{"compound": "bare Ru(0001) surface", "system": "reaction RuCpEt(CO)2 → Ru(C5H5)Et(CO)* + CO* (RuCpEt(CO)2 = dicarbonyl(cyclopentadienyl)(ethyl)ruthenium) at a full inhibitor layer of acetic acid (bound by AcOH → C2H3O2* + ½ H2; 7.6 per nm²), less one molecule per cell,, 1.57 nm² cell", "method": "r2SCAN+rVV10", "remark": "not checked against measurements; a structure isn't fully relaxed; from a constrained structure, not a true saddle", "ΔE‡ relative to the separated reactants [eV]": 1.94, "activation energy from the adsorbed state [eV]": 2.45, "transition-state destabilization by the inhibitor (positive if raised), inhibited minus uninhibited surface at their respective best sites [eV]": 5.11}
{"compound": "(100)-(2×1) Si0.5Ge0.5 with one Cl on each dimer atom", "system": "etch step (*Ge)(*Si)SiCl2 + Cl(g) → (*Si)SiCl3 + *Ge• (Cl• breaking the Si-Ge back bond, from the Si side; once the site has reacted with 1 Cl2), 1.22 nm² cell", "method": "RPBE//r2SCAN+rVV10", "remark": "r2SCAN+rVV10 missed its lab check on barriers; includes the strain of a crowded layer; its electronic state is in doubt; one random arrangement of the alloy; semilocal DFT tends to lower or remove radicals' barriers; the saddle covers only a later part of the step; without the halogen atom's spin-orbit coupling", "saddle-point energy relative to the separated reactants [eV]": -0.99}
{"compound": "amorphous Si3N4 film surface with NH2 and NH site densities of 4.3 and 4.3 nm⁻², respectively", "system": "reaction [C11H19O2]* + MoO2Cl2 → Cl* + [C11H19O2]MoO2Cl at a full inhibitor layer of 2,2,6,6-tetramethyl-3,5-heptanedione (enol) (bound by Hthd + NH2* → C11H19O2* + NH3; 1.7 per nm²), less one molecule per cell,, 1.16 nm² cell", "method": "optB88-vdW//r2SCAN+rVV10", "remark": "not checked against measurements; its edge-sharing tetrahedra may be unusually reactive; one patch of a glass that a learned potential made; the reference layer relaxed to a lower form; the slab has a lower form", "ΔE‡ relative to the separated reactants [eV]": 1.61, "activation energy from the adsorbed state [eV]": 2.80, "adsorbed-product state energy with respect to the isolated reactants [eV]": -1.25, "reaction energy from the separated reactants to the separated products [eV]": 0.22}
{"compound": "bare W(110) surface", "system": "reaction AlMe2(OiPr) → AlC4H10O* + CH3* (AlMe2(OiPr) = isopropoxodimethylaluminium) at a full inhibitor layer of acetylacetone (enol) (bound by Hacac → C5H7O2* + ½ H2; 2.7 per nm²), less one molecule per cell,, 1.48 nm² cell", "method": "optB88-vdW//r2SCAN+rVV10", "remark": "not checked against measurements; from a constrained structure, not a true saddle", "ΔE‡ relative to the separated reactants [eV]": -2.20, "transition-state destabilization by the inhibitor (positive if raised), inhibited minus uninhibited surface at their respective best sites [eV]": 0.34}
{"compound": "silicon-rich hydrogenated amorphous silicon nitride (SiN:H) with 13% H (modelled as Si52N56H16)", "system": "reaction Si-N + H2 → Si-H + H-N of one molecule with one Si-N bond, at one 1.75 Å bond picked as typical, with the attacked Si bonded to 4 N, and the leaving N to 3 Si at angles of 125° and 127° to the bond", "method": "r2SCAN on r2SCAN+rVV10 geometries", "remark": "barely checked against measurements; the glass is a bond-switching model; other bonds change too; probably about 0.2 eV too low, to judge by coupled cluster on molecules; the highest of 2 saddles; a higher saddle may lie on the way", "energy of the activated complex relative to the free gas and the bare glass [eV]": 2.74, "barrier height from the molecule's lowest-energy configuration adjacent to the bond [eV]": 2.77}
{"compound": "p-OSG (SiCOH) with 2 CH3 per 3 Si (cell composition Si27C18O45H54)", "system": "reaction Si-O + H2O → Si-OH + H-O of one molecule with one Si-O bond, at one 1.63 Å bond picked for a low product, with the attacked Si bonded to 3 O and 1 C, and the leaving O to 2 Si at an angle of 160° to the bond", "method": "rev-vdW-DF2 on r2SCAN+rVV10 geometries", "remark": "barely checked against measurements; the glass is a bond-switching model; probably about 0.2 eV too low, to judge by coupled cluster on molecules", "energy of the activated complex relative to the free gas and the bare glass [eV]": 1.33, "barrier height from the molecule's lowest-energy configuration adjacent to the bond [eV]": 1.55}
{"compound": "hydroxylated monoclinic ZrO2(-111) with 4.5 bridging OH nm⁻²", "system": "reaction Ru(tmm)(CO)3 → Ru(tmm)(CO)2* + CO (Ru(tmm)(CO)3 = tricarbonyl(trimethylenemethane)ruthenium) at a full inhibitor layer of aniline (bound by aniline + OH* → C6H6N* + H2O; 2.3 per nm²), less one molecule per cell,, 1.33 nm² cell", "method": "optB88-vdW//r2SCAN+rVV10", "remark": "not checked against measurements; an unconfirmed saddle", "ΔE‡ relative to the separated reactants [eV]": 0.67, "activation energy from the adsorbed state [eV]": 1.78, "transition-state destabilization by the inhibitor (positive if raised), inhibited minus uninhibited surface at their respective best sites [eV]": 0.04}
{"compound": "amorphous SiO2 with 4.1 OH per nm²", "system": "reaction O-H* + MoCl5 → O-MoCl4* + HCl at a full inhibitor layer of butanoic acid (bound by nPrCOOH + OH* → C4H7O2* + H2O; 3.4 per nm²), 1.45 nm² cell", "method": "HSE06-D3(BJ)//r2SCAN+rVV10", "remark": "not checked against measurements; an unconfirmed saddle; one patch of a glass that a learned potential made; the slab has a lower form", "ΔE‡ relative to the separated reactants [eV]": 1.65, "activation energy from the adsorbed state [eV]": 2.98, "transition-state destabilization by the inhibitor (positive if raised), inhibited minus uninhibited surface at their respective best sites [eV]": 2.16}
{"compound": "organosilicate glass (SiCOH) with one methyl group to each Si (modelled as Si22C22O33H66)", "system": "reaction Si-CH3 + HF → Si-F + CH4 of one molecule with one Si-CH3 bond, at one 1.84 Å bond picked as typical, with the attacked Si bonded to 3 O and 1 C, and the leaving C to 3 H and 1 Si at angles of 110°, 111° and 112° to the bond", "method": "r2SCAN on r2SCAN+rVV10 geometries", "remark": "barely checked against measurements; the glass is a bond-switching model; probably about 0.2 eV too low, to judge by coupled cluster on molecules", "energy of the activated complex relative to the free gas and the bare glass [eV]": 1.53, "barrier height from the molecule's lowest-energy configuration adjacent to the bond [eV]": 1.92}
{"compound": "amorphous Al2O3 with 7.2×10¹⁴ OH/cm²", "system": "reaction O-H* + AlMe2(OiPr) → O-AlMe2* + iPrOH (AlMe2(OiPr) = isopropoxodimethylaluminium) at a full inhibitor layer of aniline (bound by aniline + OH* → C6H6N* + H2O; 4.5 per nm²), less one molecule per cell,, 1.11 nm² cell", "method": "HSE06-D3(BJ)//r2SCAN+rVV10", "remark": "not checked against measurements; an unconfirmed saddle; one patch of a glass that a learned potential made; the slab has a lower form", "ΔE‡ relative to the separated reactants [eV]": -0.17, "activation energy from the adsorbed state [eV]": 0.89, "transition-state destabilization by the inhibitor (positive if raised), inhibited minus uninhibited surface at their respective best sites [eV]": 2.24}
{"compound": "clean (100)-oriented TiN surface", "system": "reaction MoCl5 → MoCl4* + Cl* at a full inhibitor layer of butylphosphonic acid (bound by BuPO3H2 → PC4H10O3* + ½ H2; 5.6 per nm²), less one molecule per cell,, 1.78 nm² cell", "method": "rev-vdW-DF2//r2SCAN+rVV10", "remark": "not checked against measurements; an unconfirmed saddle", "ΔE‡ relative to the separated reactants [eV]": -0.38, "transition-state destabilization by the inhibitor (positive if raised), inhibited minus uninhibited surface at their respective best sites [eV]": 4.45}
{"compound": "Cu2O(100) with 5.6×10¹⁴ cm⁻² bridging OH (copper native oxide model)", "system": "reaction [C4H9O3P]H* + MoCl5 → [C4H9O3P]MoCl4* + HCl at a full inhibitor layer of butylphosphonic acid (bound by BuPO3H2 + OH* → PC4H10O3* + H2O; 5.6 per nm²), 1.43 nm² cell", "method": "HSE06-D3(BJ)//r2SCAN+rVV10", "remark": "not checked against measurements; from a constrained structure, not a true saddle", "ΔE‡ relative to the separated reactants [eV]": 4.36}
{"compound": "fluorine-doped silicate glass (SiOF) with 7 at% F (Si36F8O68 supercell)", "system": "reaction Si-O + H2O → Si-OH + H-O of one molecule with one Si-O bond, at one 1.62 Å bond picked as typical, with the attacked Si bonded to 4 O, and the leaving O to 2 Si at an angle of 135° to the bond", "method": "rev-vdW-DF2 on r2SCAN+rVV10 geometries", "remark": "barely checked against measurements; the glass is a bond-switching model; probably about 0.2 eV too low, to judge by coupled cluster on molecules", "energy of the activated complex relative to the free gas and the bare glass [eV]": 1.29, "barrier height from the molecule's lowest-energy configuration adjacent to the bond [eV]": 1.68}
{"compound": "bare Mo(110) surface", "system": "reaction MoO2Cl2 → MoO2Cl* + Cl* at a full inhibitor layer of 3-hexyne (bound by hexyne → C6H9* + ½ H2; 3.3 per nm²), 1.54 nm² cell", "method": "rev-vdW-DF2//r2SCAN+rVV10", "remark": "not checked against measurements; the top may be a constrained point on the way into the layer", "ΔE‡ relative to the separated reactants [eV]": 0.16}
{"compound": "amorphous HfO2 with 6.7×10¹⁴ OH/cm²", "system": "reaction [C6H5S]* + Hf(NMe2)4 → NMe2* + [C6H5S]Hf(NMe2)3 (Hf(NMe2)4 = tetrakis(dimethylamido)hafnium) at a full inhibitor layer of benzenethiol (bound by PhSH + OH* → C6H5S* + H2O; 4.2 per nm²), 1.19 nm² cell", "method": "r2SCAN+rVV10", "remark": "not checked against measurements; from a constrained structure, not a true saddle; one patch of a glass that a learned potential made", "ΔE‡ relative to the separated reactants [eV]": 1.49, "activation energy from the adsorbed state [eV]": 2.24}
{"compound": "bare Cu(111) surface", "system": "reaction [C4H9S]* + HfI4 → I* + [C4H9S]HfI3 at a full inhibitor layer of butanethiol (bound by BuSH → C4H9S* + ½ H2; 6.1 per nm²), 1.48 nm² cell", "method": "r2SCAN+rVV10", "remark": "not checked against measurements; a higher saddle may lie on the way; a surface atom is drawn up, over an unknown barrier; an inhibitor lifts off the surface, over an unknown barrier; includes a rearrangement of the surface; the top may be a constrained point on the way into the layer", "ΔE‡ relative to the separated reactants [eV]": 2.44}